Crystal, Symmetry, Theory, Result
TiPt8, "I4/mmm, no. 139", HSE06, "near-Fermi-level density of states (DOS, window half-width ≈ 0.2 eV) 0.730 states/eV per atom"
PtPbBiO6, "P312, no. 149", HSE03, compression modulus 108 GPa